Simulation summary

Q: What does r2SCAN give for Hf4Zr2O11 in P-1?
A: The calculated smallest valence-to-conduction band separation at the same k-point is 0.73 eV.